Computed values

| crystal | space group | system | method | remark | result |
|---|---|---|---|---|---|
| gas-phase dissociative electron attachment e⁻ + Cu(acac)(NMe3) → Cu(acac)⁻ + NMe3 | - | acac: acetylacetonato | r2SCAN-D4//ωB97X-D3(BJ) | not checked against measurements | thermochemical threshold at 0 K 0.93 eV |
| cubic diamond (carbon) | - | substitutional Nb (Nb_{C}), charge 0, spin 1/2, about D2d symmetry, nucleus: C with 4 C at 1.50 to 1.56 Å, 2.57 Å from the atom with the most spin, mean of 4 alike | r2SCAN on HSE06 geometries | - | ∫(ρ↑ − ρ↓) dV over the atom's Voronoi cell 0.005 electrons |
| P substituting for the Si of a Si dangling bond back-bonded to two N and one O, near the Si₂N₂O/Si(001) interface | - | 3.4 Å deep in a-Si₂N₂O, measured from interface 2 | hybrid DFT (HSE06) | one site in one model; not checked against measurements | passivation reaction energy (negative if exothermic) exchanging atoms with black P and Si (Fermi level at mid-gap of Si) 1.83 eV |
| AsH₃ on fluorinated bixbyite In₂O₃(111) (3.4 bridging F/nm²) | - | non-dissociative adsorption, θ = 0.56 nm⁻² | HSE06-D3//r2SCAN+rVV10 | not checked against measurements | adsorption energy (negative if bound) -0.83 eV |
| pristine Cu(111) slab | - | band of the C-H stretch of CH bonded to two C and Cu (4 modes per cell) at the reacting site after the step RuCp2 → Ru(C5H5)* + C5H5*, computational cell 0.9 nm² in area | r2SCAN+rVV10 | such values missed their lab check in r2SCAN+rVV10; the product may have lower forms | min. harmonic freq. in the band 3162 1/cm; highest harmonic frequency in the band 3187 1/cm |
| N_O defect near the Al₂SiO₅-on-GaN(0001) interface | - | depth 0.8 Å in the amorphous Al₂SiO₅ from interface 1 (Ga-polar (0001) GaN/a-Al₂SiO₅), site with 2 Al and 1 Ga neighbours | TASK | one site in one model; a metastable level in HSE06; not converged with the cell's size; the same calculation in HSE06 missed its lab check | Fermi level position above the GaN VBM where the stable charge state changes between +2 and +1 1.09 eV |
| adsorbed CH₃O on the Co/Si-terminated (110) surface of CoSi₂ | - | slab area 1.21 × 10⁻¹⁴ cm² per cell | rev-vdW-DF2 | not checked against measurements; the surface itself rearranges; at best metastable in rev-vdW-DF2; lies above a mixture of thinner and denser layers in rev-vdW-DF2 | ΔEf per adsorbate at θ = 11.5 nm⁻² (ref. CH₄(g), H₂O(g), H₂(g)) 0.78 eV |
| (111) surface of nickel carrying 1.2 Cl per nm² on the terrace | - | etch step *Ni + *Cl → NiCl(g) (the Ni is an adatom, and takes Cl from the terrace), periodic surface cell, 0.83 nm² in area | rev-vdW-DF2//r2SCAN+rVV10 | not checked against measurements; a higher saddle may lie on the way; its electronic state is in doubt; the open-shell product is less sure | overall activation energy with desorption included, taken as the largest climb from any state to a later one 3.35 eV |
| aqueous-phase reaction of SiH₃-OH with F⁻ that breaks the Si–O bond | - | 3 added explicit waters, c(etchant) = 1 mol/L, along the associative path | ωB97M-V/C-PCM//B3LYP-D4 | this method missed its lab check; rough, as its top isn't a saddle | log10 k (Eyring, per bond, k in s⁻¹, 25 °C, 1 M etchant) -2.3 |
| amorphous oxide with a metal composition of In:Ga:Zn = 2:3:1 | - | Zn atom (bonded to 4 O; 2.91 Å from the defect) at an O vacancy holding one H (charge -1; as H on metal; the missing O was bonded to 2 In and 1 Ga; nearest metals In at 1.6 Å, Ga at 2.4 Å, In at 2.4 Å, Ga at 2.8 Å and Zn at 3.1 Å) | DFT (r2SCAN) | not checked against measurements; a learned potential made the glass; metals trap two of the electrons, and in HSE06 such forms are almost never as stable as charge +1; without the cell's charged background, about 0.2 eV higher per unit of positive charge; with the core hole its sign may differ | initial-state Zn 1s core-level binding energy shift relative to the Zn average in the defect-free film -0.48 eV; change in the atom's initial-state Zn 1s binding energy on introducing the defect -0.08 eV |
| interstitial O atom close to the interface of amorphous SiO₂ with single-layer MoS₂ | - | a-SiO₂, 7.8 Å from interface 2, bonding 1 O + 1 Si (charge 0) / 2 Si (charge -2) | HSE06+D3(BJ) | one site in one model; this method missed its lab check | isotropic part of the 17O hyperfine tensor at the atom with the largest spin, charge state -1 -59.2 MHz |
| hydroxylated α-Al2O3(0001), with 15.3 bridging OH per nm² | - | ordered monolayer of the aminosilane C16H34F3NSi (O-H* + R-SiMe2(NMe2) → O-SiMe2R* + HNMe2, R = 12,12,12-trifluorododecyl), 2.56 molecules per nm², 2 per cell | r2SCAN+rVV10 on rev-vdW-DF2 geometries | not checked against measurements | energy of reaction per attached molecule starting from the unfunctionalised substrate and the gas (negative if downhill) -1.19 eV |
| (2×1)-reconstructed Ge(100) surface with one Ge–OH and one Ge–H per dimer, all Ge–OH on the same side of the row | - | B atom (in BCl2; bonded to 2 Cl, and to O of the surface) of reacted BCl3 (split into BCl2HO (with OH from the slab, with no bond to the surface) and Cl (on Ge)), surface concentration Γ = 0.78 nm⁻² | PBEsol ΔSCF on r2SCAN+rVV10 geometries | not checked against measurements; other products may be lower; less sure, as electrons probably drifted into a level that the hole pulls down | ΔBE(B 1s) vs. gas-phase BCl₃ (reference B bonded to 3 Cl) -2.55 eV |
| HfSiO4 | I41/amd | Ti on Hf's site next to a vacancy of Hf, charge -1, spin 1/2, about C1 symmetry, nucleus: Si with 4 O at 1.63 Å, 3.41 Å from the atom with the most spin | r2SCAN on HSE06 geometries | this charge is never the stable one | ∫(ρ↑ − ρ↓) dV over the atom's Voronoi cell -0.001 electrons |
| aqueous redox couple [Cr(NH₃)(H₂O)₅]³⁺/[Cr(NH₃)(H₂O)₅]²⁺, written as [Cr(NH₃)(H₂O)₅]³⁺ + e⁻ ⇌ [Cr(NH₃)(H₂O)₅]²⁺ | - | - | r2SCAN-D4/SMD//B3LYP-D4 with no outer waters and a literature proton hydration energy | the same calculation in ωB97M-V/SMD missed its lab check; the method's mean absolute error on like measurements is 0.26 V | standard reduction potential vs. SHE -0.24 V |
| the reaction O2* → 2 O* on Ru(10-15) precovered with 2.4 Me-amd per nm² | - | 1.69 nm² cell, Me-amd: N,N'-dimethylacetamidinate | optB88-vdW//rev-vdW-DF2 | the same calculation in rev-vdW-DF2 missed its lab check on clean surfaces' barriers | reverse Ea relative to isolated adsorbed products 3.55 eV |
| amorphous In-Zn oxide (In:Zn = 2:1) | - | O atom (bonded to 1 In and 2 Zn at 1.91 to 2.08 Å), defect-free, quenched sample 8 | LAK on r2SCAN geometries | such values missed their lab check; a learned potential made the glass | ¹⁷O quadrupolar coupling constant C_Q 4.91 MHz |
| Q³ α-cristobalite SiO₂(101) surface (4.9 SiOH nm⁻²) | - | loss peak (mostly the O-H stretch of weakly hydrogen-bonded OH bonded to Si; the higher in wavenumber of 2 such) in the infrared difference spectrum (after less before, reacting groups only, field normal to the surface, 20 cm-1 line width) of the step O-H* + HfCp2Me2 → O-Hf(C5H5)2Me* + CH4, computational cell 1.6 nm² in area | r2SCAN+rVV10 | such values missed their lab check in r2SCAN+rVV10; the product may have lower forms | ω_harm 3773 1/cm |
| vacancy-compensated Ga-doped Hf₀.₂₅Zr₀.₇₅O₂ in the antipolar Pbca structure, 12.5% Ga on cation sites, 3.12% V_O on O sites | - | zero stress, one Zr₂₁Hf₇Ga₄O₆₂ special quasirandom structure (SQS) | r2SCAN+rVV10 | - | mean Bader charge on Ga atoms 1.99 e; mean Bader charge on Zr atoms 2.68 e; mean Bader charge on Hf atoms 2.72 e; mean Bader charge on O atoms -1.34 e |
| MoSi₂ (moly disilicide) | I4/mmm | cleavage fracture on a (001) plane decorated with Re_Mo substitutional defects, C11b structure, 2.44 Re per nm² or 1 per 4 primitive cells of the plane, neutral cell, cut between atomic planes 1.33 Å apart, with Si outermost on both sides, with Re in the crystal before cleaving | DFT (r2SCAN) | - | Bader charge on Re -0.76 e; shortest Re-Si interatomic distance 2.609 Å; out-of-plane expansion at the sheet -0.04 Å |
| monoclinic hafnium(IV) oxide | - | La–In complex (La_{Hf}–In_{Hf}), charge -1, spin 1/2, about C1 symmetry, nucleus: In with 6 O at 2.08 to 2.26 Å, part of the defect, 2.69 Å from the atom with the most spin | r2SCAN on HSE06 geometries | this charge is never the stable one; the isotropic part lacks core polarization | isotropic part of the ¹¹⁵In hyperfine interaction -68.2 MHz; b(¹¹⁵In) (A∥ = a + 2b) -1.70 MHz |
| zinc-blende ZnS | F4̄3m | B interstitial defect (Bᵢ) | r2SCAN with HSE06 band edges | a lower state may be missing; an unsure finite-size correction; the host's gap may be too narrow | (3+/+) transition level above the valence band 1.28 eV; (3+/+) transition level below the conduction band 2.10 eV |
| amorphous InZnO_x (In/Zn = 1/3) | - | O atom (bonded to 1 In and 3 Zn; 2.81 Å from the defect) at an O vacancy with one H 3.2 Å away (charge -1; as H on metal; the missing O was bonded to 4 Zn; the metals nearest to the vacant site are Zn at 1.5 Å, Zn at 1.6 Å, Zn at 2.0 Å, Zn at 2.7 Å and Zn at 3.2 Å) | LAK on r2SCAN geometries | such values missed their lab check; a learned potential made the glass; it may ionize in a larger cell; metals trap two of the electrons, and in HSE06 such forms are almost never as stable as charge +1 | ¹⁷O quadrupolar coupling constant C_Q -1.92 MHz |
| •N≡Ga3 dangling bond with an added H, near the interface of HfO₂ on GaN(0001) | - | at a depth of 1.3 Å in GaN, measured from interface 2 between its N face (0001̄) and HfO₂ | hybrid DFT (HSE06) | one site in one model; shallow levels aren't counted; a lower structure may be missing | equilibrium defect charge state across the full band gap of GaN 0.00 e |
| three-coordinated Ge defect (2 × Ge, 1 × O neighbors) near the interface of Ge(001) with HfO₂ | - | 0.4 Å into the Ge from interface 2, the lower (001) face of Ge against HfO2, total charge 0, reaction: Ge• + H2O → Ge-OH + H | RPBE | one path at one site in one model; the start was held apart, and is no minimum; the released atom ends up bonded, not free; may include a change elsewhere in the stack; the path dips below its start; not checked against measurements | energy of the initial state with respect to the neutral dangling bond plus free H₂O 0.73 eV |
| amorphous GaZnO_x (Ga/Zn = 5/1) | - | O atom (bonded to 3 Ga; 3.55 Å from the defect) at interstitial H (charge -1; as H on metal; nearest metals Ga at 1.7 Å, Ga at 1.8 Å, Ga at 2.8 Å, Ga at 3.0 Å and Ga at 3.6 Å) | DFT (r2SCAN) | not checked against measurements; a learned potential made the glass; usually not the lowest form at this charge; includes a lasting rearrangement of the glass; without the cell's charged background, about 0.2 eV higher per unit of positive charge; with the core hole its sign may differ | initial-state O 1s core-level binding energy shift relative to the O average in the defect-free film -0.84 eV; change in the atom's initial-state O 1s binding energy on introducing the defect -0.20 eV |
| rock-salt TiC | Fm-3m | Be on Ti's site | DFT-PBEsol | not checked against measurements | relaxation volume -1.6 Å3; biaxial strain coefficient of the formation energy, (001) plane, tensile strain positive 40 meV/%; slope of defect formation energy vs. axial tensile strain, uniaxial stress in the [100] direction 17 meV/% |
| amorphous oxide with a metal composition of In:Ga:Zn = 2:1:3 | - | O atom (bonded to 1 In and 3 Zn; 2.61 Å from the defect) at an O vacancy holding one H (charge -1; as H on metal; the missing O was bonded to 1 In and 2 Zn; nearest metals Zn at 1.2 Å, In at 1.8 Å, Zn at 2.0 Å, Zn at 3.2 Å and Zn at 3.3 Å) | LAK on r2SCAN geometries | such values missed their lab check; a learned potential made the glass; it may ionize in a larger cell; metals trap two of the electrons, and in HSE06 such forms are almost never as stable as charge +1 | ¹⁷O quadrupolar coupling constant C_Q -2.58 MHz |
| wurtzite AlN | P63mc | Ca on Al's site next to interstitial H, net spin 0 μB at charge 0 and 1 μB at charge -1, in a metastable form at charge -1 | hybrid DFT (HSE06) | one charge is never the lowest (negative U); one vibration describes it poorly; such values missed their lab check | S (q = 0, from the q = -1 geometry) 23; effective vibrational energy ħΩ of the charge 0 state along the 0/-1 configuration coordinate 154 meV; effective vibrational energy ħΩ of the charge -1 state along the 0/-1 configuration coordinate 72 meV; photoluminescence linewidth at 0 K for recombination of a valence-band hole with the defect in charge state -1 1.06 eV |
| (0001)-oriented β-Si₃N₄ covered by OH and NH species at respective areal densities of 6.0 and 6.0 per nm² | - | etch step (*N)SiF3 + HCl(g) → *NH + SiClF3(g) (HCl breaking the last Si-N back bond; once the site has reacted with 2 HF), simulation box with 1.50 nm² in-plane area | rev-vdW-DF2//r2SCAN+rVV10 | not checked against measurements; a proton is already shared or passed in the adsorbed state; other bonds change too; the reference surface relaxed to a lower form; the surface is metastable, as it has a lower form | ΔE_ads prior to reaction (< 0 when bound) -0.81 eV |
| an antiparallel bilayer of MgCl2 in AbC AcB stacking | - | sites lettered from the bottom, anions in capitals | optB86b-vdW | not checked against measurements | interlayer separation measured between the facing planes of atoms 3.088 Å; potential step ΔV (upper minus lower vacuum) -8.9 mV; in-plane rigid-layer mode frequency 20.2 1/cm; layer-breathing phonon frequency with the layers treated as rigid 44.1 1/cm; mean on-site electrostatic potential of the top layer with respect to that of the bottom layer -9.0 mV |
| glassy Ga₂O₃ | - | Ga atom (with a share of the trapped electrons; neighbours O at 1.89, 1.89 and 1.93 Å; nearest metal Ga at 2.54 Å; 4.1 Å from the defect) at interstitial H (charge -1; as a hydroxyl; nearest metals Ga at 2.4 Å, Ga at 2.5 Å, Ga at 2.7 Å, Ga at 2.7 Å and Ga at 2.8 Å) | r2SCAN ΔSCF | not checked against measurements; a learned potential made the glass; metals trap two of the electrons; without the cell's charged background, about 0.2 eV higher per unit of positive charge | ΔBE(Ga 2p) relative to the Ga mean in the defect-free film -1.01 eV |